Crystal & Space group & Case & Theory & Density of states within about 0.2 eV of the Fermi energy [states/eV per atom] \\
\hline
Ti4N3 & I4/mmm & (100) surface, 8.4 Å film & hybrid DFT (HSE06) & 0.396 \\